First-principles data

With HSE06 hybrid DFT, we obtain for Al on Si's site next to a vacancy of O in α-quartz SiO2 (P3221) (charge 0, spin 1/2, about C1 symmetry, nucleus: O with 1 Si at 1.60 Å and 1 Al at 1.69 Å, 3.93 Å from the atom with the most spin) (remark: this charge is never the stable one) an oxygen-17 hyperfine interaction tensor eigenvalue closest to zero of -11.8 MHz, a ¹⁷O principal hyperfine coupling constant (middle by magnitude) of -11.9 MHz, a largest-magnitude principal value of the ¹⁷O hyperfine tensor of -18.7 MHz and a core contribution to the ¹⁷O Fermi contact term of 1.46 MHz.